First-principles data

According to LAK ΔSCF on r²SCAN geometries, an In atom (with a share of the trapped electrons; neighbours O at 2.10, 2.31 and 2.43 Å; nearest metal Zn at 2.64 Å; 2.85 Å from the defect) at interstitial H (charge -1; as a hydroxyl; nearest metals Ga at 2.3 Å, Ga at 2.5 Å, Zn at 2.8 Å, In at 2.9 Å and In at 3.0 Å) in amorphous InGaZnO4 (a-InGaZnO4) (remark: not checked against measurements; a learned potential made the glass; it may ionize in a larger cell; metals trap two of the electrons, and in HSE06 such forms are almost never as stable as charge +1; includes a lasting rearrangement of the glass; without the cell's charged background, about 0.2 eV higher per unit of positive charge) has a core-level In 3d binding-energy shift (relative to its element's mean in the defect-free film) of -0.48 eV.
At the CCSD(T)-corrected RPA+rSE//r²SCAN+rVV10 level, HF on alpha-cristobalite SiO2(101) bearing 4.9 surface OCH3 groups per nm² (molecular adsorption, coverage 0.61 nm⁻²) (remark: not checked against measurements) shows an adsorption energy (negative if bound) of -0.50 eV.